Computed values

- SnRh3B in P4/mbm, No. 127: DFT-r2SCAN formation energy -0.5 eV per atom
- Bi4As2S3 in P-3m1: r²SCAN+rVV10 formation energy -0.2 eV per atom
- Bi4NiY2 in P-4m2, No. 115: r²SCAN+rVV10 formation energy -0.6 eV per atom
- WBa15P48 in P1, No. 1: r²SCAN+rVV10 formation energy -0.7 eV per atom
- Mo12WSc7O48 in P1, No. 1: DFT-r2SCAN formation energy -2.6 eV per atom
- V3Te in Pm-3n: DFT-r2SCAN formation energy -0.2 eV per atom
- Cu3Pd in R-3m, No. 166: DFT-r2SCAN formation energy 0.0 eV per atom
- Pb2Sb2Te5 in P-3m1, No. 164: r²SCAN+rVV10 formation energy -0.3 eV per atom
- AgAsO2 in Pbca, No. 61: DFT-HSE06 formation energy -0.8 eV per atom
- In2Co in Fddd, No. 70: r²SCAN+rVV10 formation energy 0.0 eV per atom
- ZnSrAsF in P4/nmm, No. 129: DFT-r2SCAN formation energy -2.1 eV per atom
- ZnCu2SiSeS3 in Pc, No. 7: DFT-r2SCAN formation energy -0.6 eV per atom